First-principles data

carborundum (F4̄3m), N_i at the Si-terminated core of the Lomer dislocation, Burgers vector 1/2⟨110⟩, line along ⟨110⟩, glide plane (001), core structure: 5/7 ring, one defect per 12.3 Å of line | HSE06 on r²SCAN geometries (remark: not checked against measurements; the crystal between the cell's cores is strongly sheared) | bulk defect level (0/-1) above E_v 2.20 eV